DFT (PBE) predicts that LiCrSSe (space group R3m) has an a of 3.608 Å, a c-axis lattice parameter of 18.39 Å, a D_calc of 4.085 g cm⁻³, a mean nearest-neighbour (NN) spacing of 2.500 Å and a minimum interatomic distance of 2.450 Å.
DFT (PBEsol) predicts that TaNb2N3 (space group P-62m) has an a of 5.078 Å and a c-axis lattice parameter of 2.862 Å.
DFT (PBE) predicts that NaBiS2 (space group R-3m) has an a of 4.068 Å, a c-axis lattice parameter of 20.44 Å, a D_calc of 5.035 g cm⁻³, a mean nearest-neighbour (NN) spacing of 2.877 Å and a minimum interatomic distance of 2.853 Å.
DFT (PBE) gives N-site S (site 2 of 4) in ordered W0.5Mo0.5N (space group P3m1) (1 out of 16) an a of 2.884 Å, a c-axis lattice parameter of 11.63 Å, an average distance from the impurity site to the 6 nearest atoms of 2.321 Å and a per-atom volume change ΔV/V0 of 2.767 %.
PBE+D3(BJ) predicts that TeSe (space group P3221) (under +1.6% of biaxial strain in the (0001) plane) has an a of 4.234 Å and a c-axis lattice parameter of 11.00 Å.
DFT (PBEsol) predicts that K-site Rb in double perovskite Cs2KAgF6 (1 out of 4) has an a of 9.207 Å, an average distance from the impurity site to the 6 nearest atoms of 2.581 Å and a per-atom volume change ΔV/V0 of 1.355 %.
DFT (PBEsol) predicts that a substitutional Cd atom in hexagonal close-packed Li (1 out of 48) has an a of 3.059 Å, a c-axis lattice parameter of 4.968 Å, an average distance from the impurity site to the 12 nearest atoms of 2.970 Å and a per-atom volume change ΔV/V0 of -1.324 %.
DFT (PBEsol) gives P-site Sn in CaCd2P2 (space group P-3m1) (1 out of 12) an a of 4.273 Å, a c-axis lattice parameter of 6.986 Å, an average distance from the impurity site to the 7 nearest atoms of 2.900 Å and a per-atom volume change ΔV/V0 of 2.149 %.
r2SCAN meta-GGA gives In-site Cd (site 2 of 4) in In7As4Sb3 (space group P1) (1 out of 14) an a of 6.301 Å, a unit cell dimension b of 7.712 Å, a c-axis lattice parameter of 9.938 Å, an average distance from the impurity site to the 4 nearest atoms of 2.694 Å and a per-atom volume change ΔV/V0 of -0.542 %.
PBE+D3(BJ) predicts that Se-site Te (site 4 of 7) in ordered AlSe0.875S0.125 (space group P3m1) (1 out of 28) has an a of 3.721 Å, a c-axis lattice parameter of 32.43 Å, an average distance from the impurity site to the 3 nearest atoms of 2.620 Å and a per-atom volume change ΔV/V0 of 0.815 %.
r²SCAN+D3(BJ) gives TaWS4 (space group Pm) an a of 5.649 Å, a unit cell dimension b of 3.251 Å, a c-axis lattice parameter of 6.349 Å, a D_calc of 7.356 g cm⁻³, a mean nearest-neighbour (NN) spacing of 2.420 Å and a β (conventional cell) of 107.4 degrees.
DFT (PBEsol) gives Zn3InAlO6 (space group R3m) an a of 3.253 Å and a c-axis lattice parameter of 41.37 Å.